First-principles data

Compound	Space group	System	Theory	Remark	Distance between Ta and its 3 nearest O neighbours [Å]	Ta–O stretching force constant for the 3 nearest O neighbors [eV/Å²]	Ta–O distance (4th nearest O atom) [Å]	Bond-stretching force constant k between Ta and its 4th closest O atom [eV/Å²]	Ta–O distance (5th nearest O atom) [Å]	Bond-stretching force constant k between Ta and its 5th closest O atom [eV/Å²]
rhombohedral indium gallium zinc oxide (ZnInGaO4)	R3m	Ta_Zn center, ordered approximant, net defect charge +3 e	HSE06 hybrid DFT	its small supercell probably lowers the symmetry	1.87	24.2	1.89	20.1	2.30	-0.3